DFT results

Q: What does transition-state theory on r2SCAN+rVV10 give for the reaction C5H7N2* + H2 → IMe + H* at a full inhibitor layer of 1,3-dimethylimidazol-2-ylidene (bound by IMe → C5H7N2* + ½ H2; 3.4 per nm²) on bare TiN(100) (1.78 nm² cell, gas at 10 Pa) (remark: this method missed its lab check on layers' densities and losses)?
A: The Arrhenius activation energy of desorption of the gaseous product (250 °C) is 1.66 eV, the log10 of the prefactor of desorption of the gaseous product in s⁻¹ (250 °C) is 19.2 and the log10 of the rate constant of desorption of the gaseous product in s⁻¹ (250 °C) is 3.2.

Q: What does transition-state theory on optB88-vdW//r2SCAN+rVV10 give for the reaction [C6H5N]H* + Hf(NMe2)4 → [C6H5N]Hf(NMe2)3* + HNMe2 (Hf(NMe2)4 = tetrakis(dimethylamido)hafnium) at a full inhibitor layer of aniline (bound by aniline → C6H6N* + H*; 1.7 per nm²), less one molecule per cell, on pristine amorphous HfO₂ (at a gas pressure of 10 Pa, in a 1.19 nm² simulation cell) (remark: not checked against measurements; one patch of a glass that a learned potential made; the reference layer relaxed to a lower form; with estimated vibrations)?
A: The log10 of the net rate per site in s⁻¹, ignoring competing reactions (150 °C) is -1.2, the log10 of the net rate per site in s⁻¹, ignoring competing reactions (250 °C) is 1.5 and the log10 of the net rate per site in s⁻¹, ignoring competing reactions (350 °C) is 3.3.

Q: What does rev-vdW-DF2//r2SCAN+rVV10 give for the reaction CCTBA → C12H9Co2O6* + H* (by C-H scission; CCTBA = dicobalt hexacarbonyl tert-butylacetylene) at a full inhibitor layer of (dimethylamino)trimethylsilane (bound by SiMe3(NMe2) → SiC5H14N* + ½ H2; 1.9 per nm²), less one molecule per cell, on clean Ru(0001) surface (1.57 nm² surface unit cell) (remark: not checked against measurements)?
A: The reaction energy (from the separated reactants to the adsorbed products) is -7.11 eV.

Q: What does transition-state theory on r2SCAN+rVV10 give for the reaction O-H* + Ru(EtCp)2 → O-Ru(EtCp)* + EtCpH (Ru(EtCp)2 = bis(ethylcyclopentadienyl)ruthenium) at a full inhibitor layer of phenylphosphonic acid (bound by PhPO3H2 + OH* → PC6H6O3* + H2O; 3.4 per nm²), less one molecule per cell, on amorphous SiO2 with 4.1 OH per nm² (1.45 nm² cell, gas at 10 Pa) (remark: not checked against measurements; from a constrained structure, not a true saddle; one patch of a glass that a learned potential made; the separated products may be too high; the slab has a lower form; with estimated vibrations)?
A: The log10 of the net rate per site in s⁻¹, ignoring competing reactions (150 °C) is -23.8, the log10 of the net rate per site in s⁻¹, ignoring competing reactions (250 °C) is -19.9 and the log10 of the net rate per site in s⁻¹, ignoring competing reactions (350 °C) is -17.2.

Task: estimate the rev-vdW-DF2//r2SCAN+rVV10 result for the reaction [C4H9S]* + HfCl4 → Cl* + [C4H9S]HfCl3 at a full inhibitor layer of butanethiol (bound by BuSH → C4H9S* + ½ H2; 7.0 per nm²) on clean Rh(111) surface (0.99 nm² surface unit cell) (remark: not checked against measurements; an inhibitor lifts off the surface, over an unknown barrier; from a constrained structure, not a true saddle; its electronic state is in doubt; r2SCAN+rVV10's magnetism here may be an artefact).
Answer: transition-state energy (relative to the separated reactants) 3.55 eV and activation barrier (from the adsorbed state) 3.77 eV

Q: What does transition-state theory on rev-vdW-DF2//r2SCAN+rVV10 give for the reaction AlEt3 → C6H14Al* + H* (by C-H scission; AlEt3 = triethylaluminium) at a full inhibitor layer of butanethiol (bound by BuSH → C4H9S* + ½ H2; 6.1 per nm²) on clean W(110) surface (at a gas pressure of 10 Pa, in a 1.48 nm² simulation cell) (remark: not checked against measurements; from a constrained structure, not a true saddle; with estimated vibrations)?
A: The Arrhenius activation energy of the reaction from the adsorbed state (250 °C) is 3.78 eV, the log10 of the rate constant of the reaction from the adsorbed state in s⁻¹ (250 °C) is -26.3 and the log10 of the reaction probability per collision (250 °C) is -40.4.

Q: What does transition-state theory on optB88-vdW//r2SCAN+rVV10 give for the reaction Hf(MeCp)2Me2 → Hf(MeCp)2Me* + Me* (Hf(MeCp)2Me2 = dimethylbis(methylcyclopentadienyl)hafnium) at a full inhibitor layer of aniline (bound by aniline → C6H6N* + ½ H2; 5.4 per nm²) on bare Cu(111) (1.48 nm² cell, gas at 10 Pa) (remark: not checked against measurements; a higher saddle may lie on the way; a surface atom is drawn up, over an unknown barrier; from a constrained structure, not a true saddle; the product can fall back, so it assumes a further step that takes 1 s; with estimated vibrations)?
A: The log10 of the net rate per site in s⁻¹, ignoring competing reactions (150 °C) is -32.1, the log10 of the net rate per site in s⁻¹, ignoring competing reactions (250 °C) is -28.6 and the log10 of the net rate per site in s⁻¹, ignoring competing reactions (350 °C) is -26.3.

Task: estimate the r2SCAN+rVV10 result for bis(cyclopentadienyl)dimethylhafnium adsorbed on bare Mo(110) (1.12 nm² cell) (remark: the adsorbed molecule has a nearly broken bond).
Answer: change in the cell's dipole moment on adsorption (positive if its positive end points outward) 1.05 e Å, change in work function on adsorption -1.74 eV, zero-point correction to the adsorption energy -0.15 eV and harmonic entropy of adsorption (250 °C, 1 bar) -227 J/(mol K)

Q: What does transition-state theory on rev-vdW-DF2//r2SCAN+rVV10 give for the reaction F* + Hf(MeCp)2Me(OMe) → OMe* + Hf(MeCp)2MeF (Hf(MeCp)2Me(OMe) = methoxo(methyl)bis(methylcyclopentadienyl)hafnium) on a-Si₃N₄ surface at coverages of 4.3 nm⁻² for F and 4.3 nm⁻² for NH (at a gas pressure of 10 Pa, in a 1.16 nm² simulation cell) (remark: this method missed its lab check on sticking probabilities; a higher saddle may lie on the way; its edge-sharing tetrahedra may be unusually reactive; one patch of a glass that a learned potential made; the slab has a lower form)?
A: The log10 of the net rate per site in s⁻¹, ignoring competing reactions (150 °C) is -8.4, the log10 of the net rate per site in s⁻¹, ignoring competing reactions (250 °C) is -7.7, the log10 of the net rate per site in s⁻¹, ignoring competing reactions (350 °C) is -7.3 and the log10 of the net rate per site in s⁻¹, ignoring competing reactions (450 °C) is -6.9.

Task: estimate the transition-state theory on rev-vdW-DF2//r2SCAN+rVV10 result for the reaction O-H* + Ru(dmpd)2 → O-Ru(dmpd)* + Hdmpd (Ru(dmpd)2 = bis(2,4-dimethylpentadienyl)ruthenium) on amorphous Al₂O₃ film surface with an areal OH density of 7.2/nm² (at a gas pressure of 10 Pa, in a 2.22 nm² simulation cell) (remark: this method missed its lab check on sticking probabilities; a lower path may exist; one patch of a glass that a learned potential made; the saddle may be that of another motion; the slab has a lower form).
Answer: log10 of the net rate per site in s⁻¹, ignoring competing reactions (150 °C) -6.0, log10 of the net rate per site in s⁻¹, ignoring competing reactions (250 °C) -5.2, log10 of the net rate per site in s⁻¹, ignoring competing reactions (350 °C) -4.7 and log10 of the net rate per site in s⁻¹, ignoring competing reactions (450 °C) -4.3

Q: What does transition-state theory on r2SCAN+rVV10 give for the reaction N-H* + Hf(MeCp)2Me(OMe) → N-Hf(MeCp)2Me* + MeOH (Hf(MeCp)2Me(OMe) = methoxo(methyl)bis(methylcyclopentadienyl)hafnium) on Si(100)-(2×1):NH₂,H (one pair per dimer, NH₂ confined to one side of the dimer row) (at a gas pressure of 10 Pa, in a 1.18 nm² simulation cell) (remark: this method missed its lab check on sticking probabilities; a lower path may exist; crowded by its periodic images; with estimated vibrations)?
A: The log10 of the net rate per site in s⁻¹, ignoring competing reactions (150 °C) is -8.1, the log10 of the net rate per site in s⁻¹, ignoring competing reactions (250 °C) is -7.4, the log10 of the net rate per site in s⁻¹, ignoring competing reactions (350 °C) is -6.9 and the log10 of the net rate per site in s⁻¹, ignoring competing reactions (450 °C) is -6.5.

Task: estimate the optB88-vdW//r2SCAN+rVV10 result for an inhibitor layer of trimethoxy(propyl)silane (bound by Si(nPr)(OMe)3 + H* → SiC5H13O2* + CH4O) on wurtzite CoO(0001) with 5.7 bridging OH per nm² (a model of cobalt's native oxide) (1.40 nm² cell) (remark: r2SCAN+rVV10 missed its lab check on layers' densities and losses; this method nearly closes the oxide's gap).
Answer: saturation coverage (until sites run out or further molecules gain over 1.0 eV less than the first) 2.8 molecules per nm²